[r2SCAN] Sr3BiO6 (R-3) (remark: with most of the surface rearranged): elongation of the equilibrium shape = 1, flatness of the equilibrium shape = 1.01, share of the equilibrium shape on its main form of face = 37 %, mean surface energy of the equilibrium shape = 0.547 J/m², formation energy of a 5 nm particle = -2.103 eV per atom, sphericity of the equilibrium shape = 0.94
[r2SCAN] HoCoGe (Pnma): volume = 17.3 Å³ per atom